{"formula": "monoclinic AlPO4", "sg": "C2", "lab value": "AlPO4 (phase not stated): optical gap = 8.1 eV", "xc": "r2SCAN", "calculated electronic band gap [eV]": 6.29}
{"formula": "monoclinic LaYH4Cl2", "sg": "Pm", "xc": "r2SCAN+rVV10", "formation energy per atom [eV per atom]": -1.38}
{"formula": "orthorhombic GdNiGe3", "sg": "Cmmm", "xc": "r2SCAN", "atomic volume [A^3/atom]": 18.1}
{"formula": "cooperite (PtS)", "lab value": "density = 10.254 g/cm³ (cooperite, 298 K, X-ray diffraction), cohesive energy = 4.83 eV per atom", "xc": "r2SCAN+rVV10", "theoretical density [g/cm3]": 10.22, "formation energy with respect to competing phases [meV per atom]": -101, "cohesive energy Ec [eV per atom]": 5.12}